orthorhombic Ta4GeSi7 (space group Imm2, No. 44) by SevenNet-l3i5 (machine-learned potential) → average volume per atom 15 Å³/atom
monoclinic Ni3Sn2BiSb (space group Cm, No. 8), periodic 1/1 multilayer by PBEsol → average DOS within approximately ±0.4 eV of the Fermi level 0.466 states/eV per atom
orthorhombic PdCoSi2 (space group Pmmn, No. 59) by PBEsol → E_f -0.5 eV atom⁻¹
TaS2, sheet, two layers, parallel, S over Ta by PBE+D3(BJ) → cell length a 3.305 Å, average nearest-neighbor distance ⟨d_NN⟩ 2.469 Å, z_max − z_min of the atomic positions 9.119 Å, interlayer separation d (center to center) 5.980 Å
orthorhombic ZrSnS4 (space group Cmmm, No. 65) by PBE (remark: doubtful: it includes the strain energy of another functional's geometry) → E_f -0.8 eV atom⁻¹
Al2AsPS4Se4 (space group P2), 1 + 1 superlattice by PBE+D3(BJ) → m_h* (harmonic average over directions) 0.895 mₑ
KLiClI (space group R3m) by r2SCAN+D3(BJ) (remark: doubtful: it includes the strain energy of another functional's geometry) → E_f -1.9 eV atom⁻¹
monoclinic Hf3Zr3C2N2 (space group Pm, No. 6), periodic 1/1 multilayer by LDA → E_f -1.3 eV atom⁻¹
Mo6IrPt (space group P-4m2), 2 + 2 superlattice by PBE → E_f -0.1 eV atom⁻¹
CuI (copper iodide), sheet by r2SCAN+D3(BJ) → E_f -0.3 eV atom⁻¹
GaSb, sheet, two layers, turned 180°, Sb over Sb by LDA → work function Φ 4.5 eV
WSSe, sheet, bilayer, parallel stacking, S over Se by LDA → interlayer binding energy E_b of the two sheets 0.080 J/m²
orthorhombic AuAgSn2 (space group Pmma, No. 51) by MACE-MPA-0 (machine-learned potential) → average volume per atom 24 Å³/atom
tetragonal PdPt (space group P4/nmm, No. 129), periodic 2/2 multilayer by PBEsol → average volume per atom 15 Å³/atom
monoclinic In4AsPSb2 (space group Pm, No. 6), periodic 1/1 multilayer by revTPSS → calculated band gap 0.0 eV
L10 NiPd (space group P4/mmm), 1 + 1 superlattice by PET-OMat-S (machine-learned potential) → Voigt–Reuss–Hill shear modulus 65.74 GPa, Hill Young's modulus E_H 175.3 GPa, Poisson's ratio from the Hill-averaged bulk and shear moduli 0.333, polycrystalline longitudinal sound velocity 5.025 km s⁻¹, shear sound speed (polycrystalline) 2.513 km s⁻¹, Debye temperature derived from elastic moduli 355.4 K
BaNi2AsP (space group Cmmm), 1 + 1 superlattice by WC (remark: doubtful: it includes the strain energy of another functional's geometry) → E_f -0.7 eV atom⁻¹
CoPtCu2 (space group P4mm) by PET-OMat-S (machine-learned potential) → E_f 0.0 eV atom⁻¹
HfZrSO (space group P-6m2), 2 + 2 superlattice by PBE → average DOS within approximately ±0.4 eV of the Fermi level 0.155 states/eV per atom
monoclinic PdPtGeSi (space group Pm, No. 6), periodic 1/1 multilayer by PBE → E_f -0.5 eV atom⁻¹
monoclinic HfTiZr2N4 (space group P2/m, No. 10), periodic 2/2 multilayer by PBE → average volume per atom 11 Å³/atom
BeSiCS, sheet by PBE+D3(BJ) (remark: doubtful) → VBM depth below vacuum 4.9 eV
TiMoSi2 (space group P-6m2) by PBE → E_f -0.4 eV atom⁻¹
monoclinic Mg2CdZnSe2S2 (space group Cm, No. 8), periodic 4/4 multilayer by PBE → calculated band gap 0.6 eV
tetragonal RbNbO3 (rubidium niobate) (space group P4mm, No. 99) by PBE → E_f -2.5 eV atom⁻¹
rhombohedral InGaSbAs (space group R3m, No. 160) by optB88-vdW (remark: doubtful: it includes the strain energy of another functional's geometry) → E_f -0.2 eV atom⁻¹
monoclinic Al3Ga3P4As2 (space group Cm, No. 8), periodic 2/2 multilayer by MACE-MPA-0 (machine-learned potential) → E_f -0.5 eV atom⁻¹
InTe, sheet, two layers, parallel, Te over Te by HSE06 → VBM depth below vacuum 5.6 eV
trigonal HfSeS (space group P3m1, No. 156), periodic 1/1 multilayer by LDA → compression modulus 40 GPa
rhombohedral Cd2Zn2TeSe2S (space group R3m, No. 160), periodic 1/1 multilayer by SevenNet-l3i5+D3(BJ) (machine-learned potential) → second-order elastic constant C44 12.69 GPa
WSe2 (tungsten diselenide), sheet, double layer, interlayer rotation 180°, Se at the W top site by rev-vdW-DF2 → electron affinity 3.9 eV
trigonal In3GaTeSeS2 (space group P3m1, No. 156), periodic 3/3 multilayer by PBE+D3(BJ) → E_f -0.5 eV atom⁻¹